Simulation summary

When an O vacancy near the interface of SiO2 on the polar faces of GaN (3.0 Å into the amorphous SiO2 from interface 1, the Ga face, (0001), of GaN against SiO2, total charge 0, reaction: among the atoms of Si-Si + HF, a step that breaks Ga-F, Si-Si and O-H and forms Ga-H, Si-F and Si-F) is calculated with HISS (remark: one path at one site in one model; not checked against measurements), the initial-state energy, EIS, with the lone neutral site and HF in the gas phase as the energy zero is -1.20 eV and the relative energy of the final state (zero: separated neutral site and HF gas molecule) is -2.45 eV.
When a normal Si–O bond near the interface of SiO2 on Si0.75Ge0.25(001) with its lattice strained to that of Si (0.6 Å into the Si0.75Ge0.25 from interface 1, total charge 0, reaction: Si-O + HF → Si-F + H-O) is calculated with RPBE (remark: one path at one site in one model; not checked against measurements), the initial-state energy, EIS, with the lone neutral site and HF in the gas phase as the energy zero is 0.56 eV, the ΔETS vs. neutral site + HF(g) is 1.52 eV and the relative energy of the final state (zero: separated neutral site and HF gas molecule) is 1.26 eV.
We ran r2SCAN+rVV10 on a regular Al-O bond near the interface of Al2O3 on 4H-SiC(0001) (1.3 Å into the amorphous Al2O3 from interface 1, the Si face, (0001), of 4H-SiC against Al2O3, total charge 0, reaction: among the atoms of Al-O + HF, a step that breaks O-H and forms O-H) (remark: one path at one site in one model; not checked against measurements) and found that its initial-state energy, EIS, with the lone neutral site and HF in the gas phase as the energy zero is -1.12 eV and its relative energy of the final state (zero: separated neutral site and HF gas molecule) is -0.73 eV.
We ran r2SCAN+rVV10 on a non-defective Hf–O bond near the amorphous HfO2/1L-MoS2 interface (2.1 Å into the amorphous HfO2 from interface 1, total charge 0, reaction: Hf-O + HF → Hf-F + H-O) (remark: one path at one site in one model; the start was held apart, and is no minimum; not checked against measurements) and found that its initial-state energy, EIS, with the lone neutral site and HF in the gas phase as the energy zero is 0.12 eV.
We ran HISS on a regular Si-O bond in the near-interface region of SiO2 on the polar surfaces of the 4H polytype of SiC (1.7 Å into the amorphous SiO2 from interface 1, the Si face, (0001), of 4H-SiC against SiO2, total charge 0, reaction: among the atoms of Si-O + HF, a step that breaks F-H and forms Si-F and O-H) (remark: one path at one site in one model; not checked against measurements) and found that its initial-state energy, EIS, with the lone neutral site and HF in the gas phase as the energy zero is 0.52 eV and its relative energy of the final state (zero: separated neutral site and HF gas molecule) is 1.53 eV.